Computed values

Sc6As2Te3Se [C2/m], neutral Se-on-As antisite, 36-atom cell, from the pure elements by OFR2 (remark: doubtful: it includes the strain energy of another functional's geometry) -> formation energy E_f -0.2 eV
Pd3NiSi4 [Pm] by PET-OMat-S (machine-learned potential) -> heat of formation -0.5 eV per atom
Mo3IrPt2 [P2/m] by r²SCAN+SOC (remark: doubtful: it includes the strain energy of another functional's geometry) -> heat of formation -0.4 eV per atom
YSc4AlN6 [Cm], point defect V_Sc⁰ (site 4 of 4), 24-atom host supercell by SCAN (remark: doubtful: the moment doesn't fit the electron count, so bands are partly filled on this k-mesh) -> net spin magnetisation per cell 2.497 Bohr magnetons, maximum atom-resolved spin moment 0.436 Bohr magnetons
(010)-oriented ordered Ga0.4Al0.6N surface [C2/m], film thickness 8.2 Å by DFT-HSE06 -> CBM depth below vacuum 2.0 eV
Cs2MgFeC6N6 [Fm-3m], point defect V_N⁰, 32-atom host supercell by DFT-PBEsol -> mean outward relaxation of the nearest neighbours around the defect -0.081 Å, maximum host-atom displacement 0.148 Å
LaRhAgGa2 [Cmme], point defect Li_Ag, 1 of 6 replaced by DFT-HSE06 (remark: doubtful: it includes the strain energy of another functional's geometry) -> substitution energy E_sub 0.1 eV
Sr2SiO4 [P21/m], (110) surface, 7.7 Å film by HISS -> calculated bandgap energy 4.5 eV
Zr3S [I-4] by DFT-PBEsol -> heat of formation -0.9 eV per atom
TiV3C2Ge2 [P3m1], neutral V vacancy (site 3 of 3), 32-atom cell by optB88-vdW -> density of states within about 0.4 eV of the Fermi energy 0.562 states/eV per atom
ordered W0.1Mo0.9 [P4/mmm] by DFT-r2SCAN -> average volume per atom 16 Å3/atom
(10-11)-oriented Ca3N2 surface [P-3m1], film thickness 14.8 Å by DFT (LDA) -> surface energy γ 0.8 J/m²
YFeIn5 [Pmmm] by DFT-PBEsol -> unit cell dimension a 4.530 Å, unit-cell parameter b 4.533 Å, c 7.444 Å
ordered Zr0.5Ti0.5Au3 [C2/m], point defect V_Zr⁰, 32-atom supercell, referenced to the pure elements by DFT-HSE06 (remark: doubtful: it includes the strain energy of another functional's geometry) -> formation energy E_f 2.7 eV
MnCuGa [P-62m] by PET-OMat-S (machine-learned potential) -> average volume per atom 13 Å3/atom
(100)-oriented YZn2Ga2 surface [I4/mmm], film thickness 12.1 Å by DFT-r2SCAN -> mean distance to the closest neighbouring atom 2.622 Å, vertical distance between the film's topmost and bottommost nuclei 10.59 Å, minimum atomic pair distance r_min 2.395 Å